First-principles data

BeSnTe2 [P3m1]
functional: r2SCAN+rVV10
crystal density: 5.61 g/cm3
E_hull (compound itself excluded from the hull): 123 meV atom⁻¹
cohesive energy of the solid: 3.34 eV/atom